Computed values

optB88-vdW predicts that Ir-site Sb in cubic Nb3Ir (space group No. 223) (doped with 25% antimony) has a density of states N(E) averaged over approximately E_F ± 0.4 eV of 0.975 states/eV per atom. DFT-HSE06 gives Si-site As in hexagonal Y2PtSi3 (space group No. 191) (1/12 substitution) a density of states N(E) averaged over approximately E_F ± 0.4 eV of 0.260 states/eV per atom. DFT-PBEsol predicts that orthorhombic PtSi has a density of states N(E) averaged over approximately E_F ± 0.4 eV of 0.237 states/eV per atom. HISS predicts that tetragonal Ca2Zn4Ga3Si (space group No. 115) has a density of states N(E) averaged over approximately E_F ± 0.4 eV of 0.245 states/eV per atom. TPSS gives Ba substituting for K in K2ScRuO6 (space group Fm-3m) (1 in 8) a density of states N(E) averaged over approximately E_F ± 0.4 eV of 0.451 states/eV per atom. r2SCAN+rVV10 gives orthorhombic Ca2Cu4AlGe3 (space group No. 21) a density of states N(E) averaged over approximately E_F ± 0.4 eV of 0.370 states/eV per atom. DFT-r2SCAN predicts that rhombohedral Zn2Ga3Al6 (space group No. 166) has a density of states N(E) averaged over approximately E_F ± 0.4 eV of 0.316 states/eV per atom. DFT-r2SCAN gives Fr2MoCl6 (space group Fm-3m) a density of states N(E) averaged over approximately E_F ± 0.4 eV of 0.449 states/eV per atom, a spin polarisation near the Fermi level of 100 % and a max. atomic spin moment m_s of 1.566 μ_B. vdW-DF-cx predicts that a neutral Zn-on-La antisite (17-fold site) in La3Au3Zn8 (space group P-1) (28-atom cell) has a density of states N(E) averaged over approximately E_F ± 0.4 eV of 0.489 states/eV per atom. rev-vdW-DF2 gives Se-site As (site 1 of 5) in trigonal ordered PtS0.25Se1.25Te0.5 (space group No. 156) (1/15 substitution) a density of states N(E) averaged over approximately E_F ± 0.4 eV of 0.290 states/eV per atom. DFT-r2SCAN gives monoclinic CoPd2NiGe8 (space group No. 5) a density of states N(E) averaged over approximately E_F ± 0.4 eV of 0.344 states/eV per atom and an energy relative to the composition-weighted average of Co3NiGe8 and Pd3NiGe8 in their C2 forms of 20.00 meV/atom. DFT-HSE06 gives cubic NbRuCu4 (space group No. 216) a density of states N(E) averaged over approximately E_F ± 0.4 eV of 0.451 states/eV per atom, a G_H of 46.75 GPa, a Hill-averaged Young's modulus of 130.0 GPa, a c11 of 328.1 GPa, a c12 of 132.0 GPa and a c44 of 27.04 GPa. DFT-r2SCAN predicts that a neutral Ti monovacancy in hexagonal TiNi2Al (space group No. 194) (32-atom simulation cell) has a density of states N(E) averaged over approximately E_F ± 0.4 eV of 0.687 states/eV per atom. LAK predicts that Ca-site Zr (site 1 of 3) in tetragonal ordered Sr0.25Ca0.75Mg (space group No. 123) (doped with 16.7% zirconium) has a density of states N(E) averaged over approximately E_F ± 0.4 eV of 0.767 states/eV per atom. DFT-HSE06 gives a neutral In-on-Cu antisite in TiPdCuIn (space group F-43m) (32-atom cell) a density of states N(E) averaged over approximately E_F ± 0.4 eV of 0.288 states/eV per atom. DFT-HSE06 predicts that Cu substituting for Ag (next to 12 Ag) in NiAg7 (space group Fm-3m) (1 in 28) (remark: doubtful) has a density of states N(E) averaged over approximately E_F ± 0.4 eV of 0.247 states/eV per atom.